{"compound": "Pt6PdMg5", "space_group": "No. 71", "method": "r2SCAN", "ρλ along the worst axis [×10⁻¹⁶ Ω m²]": 16.8}